crystal	theory	lowest optical phonon at the zone centre (negative if imaginary) [cm⁻¹]
vacancy-ordered double perovskite Cl<sub>6</sub>Cs<sub>2</sub>Sn	PET-OMAD-S+D3(BJ) (machine-learned potential)	55.29